{"compound": "MgAg8Au2", "space_group": "C2/m, No. 12", "method": "r2SCAN", "formation energy [eV per atom]": -0.08}
{"compound": "Li3Sm2YTe6", "space_group": "C2/m, No. 12", "method": "r²SCAN+rVV10", "formation energy [eV per atom]": -1.53}
{"compound": "Mg3Pt3Zn2", "space_group": "Immm, No. 71", "method": "r2SCAN", "formation energy [eV per atom]": -0.72}
{"compound": "W2Rh3B5", "space_group": "Imm2, No. 44", "method": "r2SCAN", "formation energy [eV per atom]": -0.35}
{"compound": "NbSb", "space_group": "Cmcm, No. 63", "method": "r2SCAN", "formation energy [eV per atom]": -0.29}
{"compound": "Rb3LaY2S6", "space_group": "C2/m, No. 12", "method": "r²SCAN+rVV10", "formation energy [eV per atom]": -2.18}
{"compound": "ScZn5", "space_group": "P6/mmm, No. 191", "method": "r2SCAN", "formation energy [eV per atom]": -0.26}
{"compound": "TiCoAl", "space_group": "P6_3/mmc, No. 194", "method": "r2SCAN", "formation energy [eV per atom]": -0.47}
{"compound": "YFeCo", "space_group": "P-6m2, No. 187", "method": "r2SCAN", "formation energy [eV per atom]": 0.04}
{"compound": "Ti2MnRh", "space_group": "P4/mmm, No. 123", "method": "r2SCAN", "formation energy [eV per atom]": -0.58}
{"compound": "CaIn2Bi", "space_group": "I-4m2, No. 119", "method": "r²SCAN+rVV10", "formation energy [eV per atom]": -0.42}
{"compound": "vacancy-ordered double perovskite Cs2SnCl6", "space_group": "Fm-3m", "method": "r²SCAN+rVV10", "formation energy [eV per atom]": -1.88}